Computed values

- Cs2Cd2SPo2 in C2/m, (010) surface, 4.7 Å film: BLYP calculated band gap 1.93 eV